Simulation summary

Formula	Case	Method	Remark	Minimum energy thermochemically required for the reaction at 0 K [eV]
gas-phase ion-pair formation e⁻ + V(OMe)2 → V(OMe)⁺ + OCH3⁻ + e⁻	-	r2SCAN-D4//ωB97X-D3(BJ)	not checked against measurements	9.74
gas-phase dissociative ionization e⁻ + CoCp(CO)2 → Co(CO)2 + Cp⁺ + 2 e⁻	-	B2GP-PLYP-D3(BJ)//ωB97X-D3(BJ)	not checked against measurements; spin-contaminated	12.01
Br-atom loss on electron ionization of gaseous MoBr3 (products: MoBr2⁺ + Br + 2 e⁻)	-	r2SCAN-D4//ωB97X-D3(BJ)	not checked against measurements	11.73
gas-phase dissociative electron attachment e⁻ + WOF4(NHMe2) → WOF3(NHMe2)⁻ + F	-	ωB97M-V//ωB97X-D3(BJ)	not checked against measurements; a ground state's spin is unsure	4.10
dissociative electron attachment to gas-phase CoOF yielding CoO⁻ + F	-	ωB97M-V//ωB97X-D3(BJ)	not checked against measurements; a ground state's spin is unsure	3.41
gas-phase ion-pair formation e⁻ + Ti(NMe2)2 → Ti(NMe2)⁺ + NMe2⁻ + e⁻	-	r2SCAN-D4//ωB97X-D3(BJ)	not checked against measurements	8.94
gas-phase dissociative ionization e⁻ + GeF4(OMe2) → GeF4⁺ + Me2O + 2 e⁻	-	B2GP-PLYP-D3(BJ)//ωB97X-D3(BJ)	not checked against measurements	15.40
gas-phase dissociative ionization e⁻ + MoCp(allyl) → MoCp + allyl⁺ + 2 e⁻	-	B2GP-PLYP-D3(BJ)//ωB97X-D3(BJ)	not checked against measurements; a ground state's spin is unsure	11.89
dissociative ionization of gaseous GeF4(PH3) into GeF3(PH3) + F⁺ + 2 e⁻ by electron impact	-	PBE0-D3(BJ)//ωB97X-D3(BJ)	not checked against measurements	22.31
gas-phase dissociative electron attachment e⁻ + MoO2Cl(OMe) → MoOCl(OMe)⁻ + O	-	B2GP-PLYP-D3(BJ)//ωB97X-D3(BJ)	not checked against measurements	5.17
gas-phase dissociative ionization e⁻ + ZrEt4 → ZrEt3 + C2H5⁺ + 2 e⁻	-	r2SCAN-D4//ωB97X-D3(BJ)	not checked against measurements	10.99
gas-phase dissociative electron attachment e⁻ + Cu(OH)(dmap) → Cu(OH)⁻ + dmap	dmap: 1-dimethylamino-2-propoxo	B2GP-PLYP-D3(BJ)//ωB97X-D3(BJ)	not checked against measurements	1.95
gas-phase dissociative electron attachment e⁻ + SiMeF2 → SiF2⁻ + CH3	-	ωB97M-V//ωB97X-D3(BJ)	not checked against measurements	1.44
dissociative electron attachment to gas-phase Mo(O)H yielding MoO⁻ + H	-	B2GP-PLYP-D3(BJ)//ωB97X-D3(BJ)	not checked against measurements; a ground state's spin is unsure	1.88
gas-phase dissociative electron attachment e⁻ + InH(NMe2)2 → InH(NMe2) + NMe2⁻	-	PBE0-D3(BJ)//ωB97X-D3(BJ)	not checked against measurements	1.93
the gas-phase dissociative ionization e⁻ + TiF2(OH)2 → TiF2(OH) + OH⁺ + 2 e⁻	-	r2SCAN-D4//ωB97X-D3(BJ)	not checked against measurements	17.72